compound  symmetry  system  method  remark  result
w-AlN:In with In at 33.3% of cation sites  -  (0001) film, +3% biaxial strain, one Al<sub>32</sub>In<sub>16</sub>N<sub>48</sub> SQS, single-domain  LDA  not checked against measurements  elastic constant C11 282 GPa; elastic constant C12 96 GPa; elastic constant C13 101 GPa; elastic constant C33 262 GPa; elastic constant C44 92 GPa
single Ti adatom at a close-packed step on the Cu(100) surface  -  -  RPBE  -  energy at the step's foot relative to the terrace -0.589 eV
MnP-type PtSi(010) / 4 atomic planes of hcp Ru(0001) / MnP-type PtSi(010) junction  -  lowest layer named first, shared in-plane supercell holding 3:16:3 surface cells, peak strain 3.1%, angle between close-packed rows across the lower interface 8°, across the upper 8°  r2SCAN  this method missed its lab check; an idealized interface; a lower structure may exist  work of adhesion (between the Ru and the upper PtSi) 3.47 J/m²
Ir dissolved interstitially in amorphous silicon nitride SiN:H with 20% H  -  charge state q = +1, electron chemical potential at midgap, average over the cells' most stable sites  DD-PBE0 on r2SCAN geometries  not checked against measurements; the glass is a bond-switching model; the glass settled further in some cells  solution energy (against a free Ir atom) -4.70 eV
MoOCl<sub>4</sub> on H/Mo(321) at an H precoverage of 10.8 atoms/nm²  -  slab cell with a surface area of 1.11 nm²  RPBE//rev-vdW-DF2  the same calculation in rev-vdW-DF2 missed its lab check on clean surfaces; it may split as it lands  adsorption energy (negative if bound) -2.62 eV; change in adsorption energy from the clean surface (positive if weaker) 2.03 eV
tantalum metal (Ta)  Im-3m, #229  W dissolved  optB86b-vdW on r2SCAN geometries  the same calculation in r2SCAN missed its lab check on differences between solutes  equilibrium activation energy of diffusion by vacancies, from its most stable site 4.57 eV
Si filling a single Ni vacancy 0.7 Å beneath the δ-Ni<sub>2</sub>Si(100) surface with Ni termination  -  unit cell with b < a < c  rev-vdW-DF2  this method missed its lab check on pure metals; the clean slab may be magnetic  substitution energy (Si taken from solid Si, Ni returned to ferromagnetic solid Ni) 0.30 eV
short-circuited Re(0001)/HfO<sub>2</sub>(001)/Re(0001) capacitor with a polar Pca2_1 film  -  8 cation monolayers, misfit taken up by straining the hcp Re, atomically abrupt interfaces, no domain walls, polarization referred to the cubic fluorite structure  r2SCAN+rVV10  the same calculation in HSE06 missed its lab check; the electrode is strained by up to 5.3%  electron barrier (interface that the polarization points away from) 1.57 eV; electron barrier (interface that the polarization points toward) 2.64 eV; hole barrier (interface that the polarization points away from) 3.47 eV; hole barrier (interface that the polarization points toward) 2.40 eV
bare Si(100), with buckled dimers (p(2×2))  -  surface Si atom (bonded to 3 Si, and to C of the adsorbate; 0.5 Å below the adsorbate-free surface's top heavy atom) beside intact adsorbed Cr(CO)6, coverage 0.85 per nm²  r2SCAN on r2SCAN+rVV10 geometries  -  Bader charge of Si (ground state) 0.44 e; Bader charge of Si (with the core hole, counting its charge) -0.86 e
polar o-phase HfO<sub>2</sub> with Zr on 25% of cation sites, the dopants occupying neighbouring cation planes one after another, perpendicular to the Pca2_1 c axis  -  zero stress, Hf<sub>24</sub>Zr<sub>8</sub>O<sub>64</sub> supercell, single domain, axis 1 ∥ long axis, axis 3 ∥ P (fluorite reference)  HSE06  not checked against measurements  piezoelectric constant d33 -1.7 pm/V; piezoelectric constant d31 -3.8 pm/V; piezoelectric constant d32 -1.7 pm/V; piezoelectric constant d15 -3.4 pm/V; piezoelectric constant d24 5.8 pm/V; piezoelectric constant d33,f of a clamped film (along c) -3.21 pm/V
the reaction C2H4* + O* → CH2CH* + OH* on Ni(111)  -  -  rev-vdW-DF2  -  C-H distance in the transition state (breaking bond) 1.44 Å; H-O distance in the transition state (forming bond) 1.26 Å; magnitude of the transition state's imaginary frequency (rigid slab) 1580 cm-1; net Bader charge on the adsorbate in the transition state -0.99 e; zero-point correction to the forward barrier -0.15 eV
surface reaction CH<sub>3</sub>C(CH<sub>2</sub>)(CH<sub>3</sub>)N_ads → CH<sub>3</sub>C(CH<sub>2</sub>)CH<sub>3</sub>_ads + N_ads on tetragonal MoSi<sub>2</sub>(110) terminated by both Mo and Si atoms  -  -  rev-vdW-DF2  not checked against measurements  reaction energy (each species adsorbed separately) -0.34 eV
β-silicon nitride  P6<sub>3</sub>/m, #176  Va<sub>N</sub>-Si<sub>N</sub> associate, at N sites with 3 Si neighbors (average 1.73 Å) and 3 Si neighbors (average 1.74 Å), spin moment 1 μB in the +3 charge state and 0 μB in the +2 charge state  r2SCAN  the pair isn't bound at some charges; one charge would lose its carrier to a band; such energies were too low in their lab check  vertical emission energy if radiative (electron capture at charge +3) 4.73 eV; vertical photoionization energy (hole release from charge +3) 0.26 eV
P42/nmc-phase ZrO<sub>2</sub> whose cation sites are 12.5% Fe and whose O sites are 3.12% vacant, the vacancies compensating the dopant  -  zero external stress, random alloy modelled by one Zr<sub>28</sub>Fe<sub>4</sub>O<sub>62</sub> SQS  r2SCAN  the same calculation in r2SCAN+rVV10 missed its lab check; the tetragonal cell is distorted, and is tetragonal only on average  energy relative to the polar Pca21 phase -22.3 meV per formula unit
H/SiO<sub>2</sub> (one atom on a pristine free-standing hexagonal bilayer)  -  -  RPBE-D3(0) on r2SCAN+rVV10 geometries  r2SCAN+rVV10 missed the one such barrier measured; partly strain, at r2SCAN+rVV10's lattice constant  barrier to pass through the sheet from where it lands 0.05 eV; energy relative to the free atom (at the transition state for passing through) 0.01 eV; barrier to pass through the sheet from its deepest site 0.13 eV; energy relative to ½ H2 (at the transition state for passing through) 2.29 eV
aqueous cleavage of the Si-O bond of Si(CH3)3-OSi(OH)3 (a cluster model of a silylated oxide or low-k film) by water (helped by F⁻)  -  adduct-free direct pathway, 1 M etchant, 3 added explicit waters  ωB97M-V/C-PCM//B3LYP-D4  this method missed its lab check  Gibbs energy barrier at 25 °C (largest rise from the reactants or any minimum reached first) 111.1 kJ/mol; log10 of the Eyring rate per bond in s⁻¹ (25 °C, 1 mol/L of etchant) -6.7
AlCl₃* on Rh(211)  -  -  rev-vdW-DF2  some starts fell apart, so it may be short-lived  shortest bond from adsorbate Al to surface Rh 2.64 Å; shortest bond from adsorbate Cl to surface Rh 2.39 Å; longest Al-Cl bond length within the adsorbate 2.33 Å
gaseous WF5I  -  -  PBE0-D3(BJ)  -  dipole moment 1.68 D; HOMO energy -8.80 eV; calculated HOMO-LUMO gap 4.07 eV; zero-point energy 32.9 kJ/mol; standard entropy at 298 K 398 J/(mol K); harmonic wavenumber of the strongest infrared band 702 cm-1
gaseous BaS  -  name: barium monosulfide  CCSD(T)//ωB97X-D3(BJ)  not checked against measurements  vertical ionization energy 6.60 eV; adiabatic ionization energy 6.36 eV; vertical electron affinity 0.77 eV; adiabatic electron affinity 0.87 eV; anion vertical detachment energy 0.85 eV
amorphous In-Ga-Zn oxide (In:Ga:Zn = 4:2:3)  -  O atom (neighbours Ga at 1.82 Å (which has 4 O), Ga at 1.85 Å (4 O), In at 2.07 Å (5 O); 2.33 Å from the defect) at an O vacancy (charge +2; the missing O was bonded to 2 In, 1 Ga and 1 Zn; nearest metals Ga at 2.0 Å, In at 2.1 Å, In at 2.5 Å, Zn at 2.6 Å and Zn at 3.2 Å), 1 eV broadening, energy scale calibrated to ZnO's measured peak  r2SCAN with a full core hole  such values missed their lab check; a learned potential made the glass  onset of the O K-edge absorption (where the cross-section reaches 0.25 Mb) 532.46 eV; centroid of the O K-edge absorption (over 528 to 548 eV) 539.00 eV; peak energy of the O K-edge absorption (the only peak) 534.9 eV
the gas-phase dissociative electron attachment e⁻ + ZnEt(NHMe) → ZnEt + NHMe⁻  -  -  ωB97M-V//ωB97X-D3(BJ)  not checked against measurements  thermochemical threshold energy at 0 K 2.79 eV
amorphous SiO2 with 4.1 OH per nm²  -  reaction [C2H3O2]* + Ru(cymene)(chd) → [C2H3O2]Ru(cymene)* + chd (Ru(cymene)(chd) = (1,3-cyclohexadiene)(p-cymene)ruthenium) at a full inhibitor layer of acetic acid (bound by AcOH + OH* → C2H3O2* + H2O; 3.4 per nm²), 1.45 nm² cell, gas at 10 Pa  transition-state theory on rev-vdW-DF2//r2SCAN+rVV10  not checked against measurements; from a constrained structure, not a true saddle; one patch of a glass that a learned potential made; the products lie above the transition state; the slab has a lower form; with estimated vibrations  log10 of the net rate per site in s⁻¹, ignoring competing reactions (150 °C) -31.6; log10 of the net rate per site in s⁻¹, ignoring competing reactions (250 °C) -25.6; log10 of the net rate per site in s⁻¹, ignoring competing reactions (350 °C) -21.6
the aqueous cleavage of the Si-O bond of Si(OH)3-OSi(OH)3 (a cluster model of SiO2) by OH⁻  -  no further explicit waters, etchant at 1 mol/L, associative path  DLPNO-CCSD(T)/CBS//B3LYP-D4 plus ωB97M-V/SMD solvation  this method missed its lab check; with so few waters the separated reactants lie too high, so the etchant seems too reactive  Gibbs energy of the reactant complex relative to the separated reactants (25 °C) -64.8 kJ/mol; Gibbs energy of the first transition state relative to the separated reactants (Si-O forms and H transfer, 25 °C) -23.5 kJ/mol; Gibbs energy of the intermediate relative to the separated reactants (adduct, 25 °C) -51.9 kJ/mol; Gibbs energy of the second transition state relative to the separated reactants (Si-O breaks, 25 °C) -29.5 kJ/mol; Gibbs energy of the product complex relative to the separated reactants (25 °C) -52.1 kJ/mol
w-Al<sub>0.83</sub>Sc<sub>0.17</sub>N:In with In at 16.7% of cation sites  -  stress-free, one Al<sub>32</sub>Sc<sub>8</sub>In<sub>8</sub>N<sub>48</sub> SQS, most favourable unconstrained ferroelectric reversal path identified in a cell of 48 f.u.  r2SCAN+rVV10  not checked against measurements  switching barrier 83.7 meV per formula unit
Y-substituted rutile TiO<sub>2</sub> (8-f.u. supercell, 2 Y_Ti, 1 oxygen vacancy)  -  lowest-energy configuration found, (101) film coherently strained to IrO<sub>2</sub>, space group P1, ideal rutile axes  PBEsol  the same calculation in r2SCAN+rVV10 missed its lab check; the rutile cell is partly reconstructed; the cell is polar, so this may be a frozen ferroelectric's response; r2SCAN+rVV10 missed a lab check of how strain shifts anatase's soft mode; undoped rutile TiO2 comes out much too soft  soft-mode frequency along a 248 cm-1; soft-mode frequency along b 78 cm-1; soft-mode frequency along c 78 cm-1; soft-mode share of the ionic permittivity along a 0.10; soft-mode share of the ionic permittivity along b 0.28; soft-mode share of the ionic permittivity along c 0.47
amorphous oxide of In and Ga in the atomic ratio 1:1  -  In atom (bonded to 6 O; 3.69 Å from the defect) at interstitial H (charge -1; as H on metal; nearest metals Ga at 1.5 Å, In at 1.9 Å, In at 3.1 Å, Ga at 3.2 Å and Ga at 3.2 Å)  HSE06 on r2SCAN geometries  such values missed their lab check, which had only other elements; a learned potential made the glass; usually not the lowest form at this charge; the sign means little, as η is near 1  quadrupole coupling C_Q of ¹¹⁵In -211 MHz
SiF<sub>3</sub>I(ads) → SiF<sub>2</sub>I(ads) + F(ads) on CoSi(100) with mixed Co/Si termination  -  -  RPBE//rev-vdW-DF2  the path may rise further; only an estimate, as no saddle converged  activation barrier from the adsorbed reactant 1.04 eV; energy of the transition state relative to the gas-phase reactant 1.00 eV
O interstitial in a stack of monoclinic HfO<sub>2</sub>(010) between two Pt(111) electrodes  -  1.9 Å from the outermost atomic plane of the electrode at interface 1, 9.4×10¹³ cm⁻²  LAK  one site in one model; run without spin  number of Bader electrons that the electrode gains from the defect -0.94; Bader charge of the O atom -1.20 e
low-density a-InGaZnO<sub>4</sub> model with ρ = 4.75 g·cm⁻³  -  O atom (bonded to 2 Ga and 1 Zn; 3.60 Å from the defect) at interstitial H (charge -1; as a hydroxyl; nearest metals Ga at 2.4 Å, Zn at 2.6 Å, In at 2.8 Å, Zn at 3.3 Å and Zn at 3.4 Å)  r2SCAN  such values missed their lab check; a learned potential made the glass; metals trap two of the electrons, and in HSE06 such forms are almost never as stable as charge +1; includes a lasting rearrangement of the glass; the sign means little, as η is near 1  quadrupole coupling C_Q of ¹⁷O 4.48 MHz; field-gradient asymmetry η 0.98
CuAu-I ordered In<sub>0.5</sub>Ga<sub>0.5</sub>As  -  C<sub>As</sub> defect, alternating In and Ga (001) planes (real alloy largely random), charge state -1  r2SCAN  such values missed their lab check, which had only other elements; one k-point can split like atoms by about 0.3 eV  initial-state Ga 2p binding-energy shift from the perfect crystal (mean over 2 atoms 2.0 Å from the defect's centre) -0.40 eV; initial-state In 3d binding-energy shift from the perfect crystal (mean over 2 atoms 2.3 Å from the defect's centre) -0.27 eV
WO<sub>2</sub>Cl<sub>2</sub>* + B* -> WO<sub>2</sub>Cl* + BCl* on W (110)  -  -  harmonic transition-state theory on rev-vdW-DF2  this method missed its lab check on barriers  log10 of the backward rate constant in s⁻¹ (300 °C, per site at unit coverages) 6.5
cobalt disilicide (CoSi<sub>2</sub>)  Fm-3m, #225  fluorite-type structure, in uniaxial strain normal to (110), lateral lattice held  r2SCAN  past the first instability in r2SCAN  stiffness of the softest long-wavelength acoustic wave (at 15% tensile strain) -17.4 GPa; stiffness of the softest long-wavelength acoustic wave (at 18% tensile strain) -242.1 GPa